Simulation summary

Task: estimate the r²SCAN result for a Zn atom (bonded to 4 O; 2.97 Å from the defect) at interstitial H (charge -1; as a hydroxyl; nearest metals Zn at 2.5 Å, Ga at 2.5 Å, In at 2.6 Å, In at 2.7 Å and Zn at 3.0 Å) in amorphous InGaZnO4 of low density (5.24 g/cm³) (remark: not checked against measurements; a learned potential made the glass; metals trap two of the electrons, and in HSE06 such forms are almost never as stable as charge +1; includes a lasting rearrangement of the glass; without the cell's charged background, about 0.2 eV higher per unit of positive charge; with the core hole its sign may differ).
Answer: initial-state ΔBE(Zn 1s) vs. the Zn mean in the defect-free film -0.03 eV and initial-state Zn 1s core-level binding energy shift relative to the same atom in the defect-free structure 0.12 eV